Computed values

Crystal & Space group & Case & Theory & Remark & Formation energy [eV] \\
\hline
orthorhombic Ca$_{3}$Ga$_{2}$Ge$_{2}$ & Immm & neutral Ga self-interstitial (Ga$_\text{i}$), 35-atom cell, chemical potentials of the pure elements & PBEsol & - & 1.46 \\
trigonal MoSi$_{5}$C$_{6}$ & P3m1 & neutral Si vacancy (V$_\text{Si}$) (site 3 of 5), 48-atom cell, chemical potentials of the pure elements & PET-MAD-S 1.6 (machine-learned potential) & - & 7.52 \\
rhombohedral Ta$_{2}$Mo$_{5}$ & R$\bar{3}$m & neutral Mo vacancy (V$_\text{Mo}$) (next to 2 Mo and 6 Ta), Ta-rich environment, 28 atoms per supercell & PBEsol & - & 3.55 \\
orthorhombic Ga$_{4}$N$_{3}$P & Pmn2$_{1}$ & neutral Ga vacancy (V$_\text{Ga}$) (site 3 of 3), 32-atom cell, chemical potentials of the pure elements & PBEsol & doubtful & 5.88 \\
rhombohedral CdZn$_{6}$Se$_{3}$Te$_{4}$ & R3m & neutral Te vacancy (V$_\text{Te}$) (site 4 of 4), 42-atom cell, chemical potentials of the pure elements & HSE06 & - & 3.35 \\
rhombohedral BaMo$_{6}$Te$_{8}$ & R$\bar{3}$ & neutral Mo vacancy (V$_\text{Mo}$), 30-atom cell, chemical potentials of the pure elements & r2SCAN+SOC & doubtful: it includes the strain energy of another functional's geometry & 2.01 \\
monoclinic MoSn$_{3}$S$_{4}$Te$_{4}$ & Cm & neutral Mo self-interstitial (Mo$_\text{i}$), 24-atom cell, chemical potentials of the pure elements & r2SCAN & - & -0.33 \\
monoclinic LaTi$_{2}$Zn$_{9}$ & C2/m & neutral Zn vacancy (V$_\text{Zn}$) (6-fold site), 36-atom cell, chemical potentials of the pure elements & r2SCAN & - & 1.41 \\
hexagonal HfZrMoN$_{3}$ & P$\bar{6}$m2 & neutral Mo vacancy (V$_\text{Mo}$), 48-atom cell, chemical potentials of the pure elements & PBEsol & - & 0.43 \\
tetragonal Ba$_{2}$Pd$_{3}$AgSb$_{4}$ & P$\bar{4}$m2 & neutral Sb vacancy (V$_\text{Sb}$) (site 1 of 3), 30-atom cell, chemical potentials of the pure elements & HSE06 & doubtful: it includes the strain energy of another functional's geometry & 1.31 \\
TlSbO3 & R-3 & neutral Tl vacancy, 30-atom cell, from the pure elements & PBEsol & - & 2.61 \\
monoclinic ordered Zr$_{0.25}$Ti$_{0.75}$PtSi & Pm & neutral Pt vacancy (V$_\text{Pt}$) (site 3 of 4), 24-atom cell, chemical potentials of the pure elements & HSE06 & doubtful: it includes the strain energy of another functional's geometry & 3.52 \\